optB88-vdW gives a substitutional arsenic impurity at the phosphorus site (next to 3 Mo and 3 Ta) in ordered Ta₀.₅Nb₀.₅Mo₂P₃ (P6̄m2) (1 out of 18) (remark: doubtful: it includes the strain energy of another functional's geometry) an energy of substitution of 0.9 eV.
DFT-r2SCAN predicts that a substitutional iron impurity at the indium site in InSiTe₃ (P3̄1m) (1 out of 6) (remark: doubtful: it includes the strain energy of another functional's geometry) has an energy of substitution of 1.4 eV.
DFT (LDA) predicts that the (112̄0) surface of LaYBi₂ (R3̄m) (d_slab = 11.3 Å) has a DOS within ~0.2 eV of EF of 0.405 states/eV per atom.
HSEsol predicts that a (11-20) film of Rb3HCl2 (about 9 Å thick ({110} on the underlying cubic axes), with Tl for the outermost Rb) has an ionization potential (IP) of 4.7 eV.
MVS gives a two-dimensional structure of silicon monoselenide (Cmc2₁) (1L nanosheet) a calculated Eg (direct) of 1.022 eV.
PET-MAD-S 1.6+D3(BJ) (machine-learned potential) predicts that a substitutional indium impurity at the magnesium site (site 2 of 2) in ordered MgSn₀.₅Si₀.₅As₂ (I4̄) (1 out of 10) has an energy of substitution of 0.8 eV.
DFT-HSE06 gives Ga substituting for Sn in CaPtSn (P31m) (1 in 9) a DOS within ~0.4 eV of EF of 0.356 states/eV per atom.
PET-OMAD-S (machine-learned potential) gives the (101̄0) surface of ScZn₂ (P6₃/mmc) (d_slab = 9.0 Å) a surface energy γ of 1.4 J/m2.
DFT-PBEsol gives the (112̄0) surface of Sc₃Sb₂S (P3̄m1) (d_slab = 3.9 Å) a surface energy γ of 0.9 J/m2.
DFT-HSE06 predicts that a substitutional bismuth impurity at the germanium site in monoclinic manganese metagermanate (1 out of 8) (remark: not the ground state) has a calculated E_gap (HOMO-LUMO) of 1.581 eV, a net spin magnetization integrated over the cell of 39 Bohr magnetons and a max. atomic spin moment ms of 4.409 Bohr magnetons.
r²SCAN+SOC predicts that a neutral lanthanum antisite on the niobium site in LaNb₂Al₄ (I4/mmm) (28-site supercell) has a DOS within ~0.4 eV of EF of 0.585 states/eV per atom.
DFT (LDA) gives a substitutional arsenic impurity at the antimony site in Ti₂FePtSb₂ (Fdd2) (1 out of 8) (remark: doubtful: it includes the strain energy of another functional's geometry) an energy of substitution of -0.2 eV.
DFT-r2SCAN predicts that the (100) surface of HfRuPtSi₂ (I4̄m2) (d_slab = 7.9 Å) has a surface energy γ of 2.2 J/m2.
DFT-PBEsol predicts that YH₂Cl (P6/mmm) has a cell volume per atom of 16 Å3/atom.
DFT-r2SCAN predicts that a neutral tungsten antisite on the cobalt site (next to 4 Al, 4 Co and 4 W) in TiWCo₃Al₃ (P4̄m2) (32-site supercell) has an average outward relaxation of the first-neighbor shell around the defect of 0.056 Å and a max. displacement of host atoms of 0.144 Å.
EV93 gives a neutral Sc-on-Ga antisite in ScRu2Ga2 (P4/mbm) (30-atom cell) a DOS within ~0.4 eV of EF of 0.449 states/eV per atom.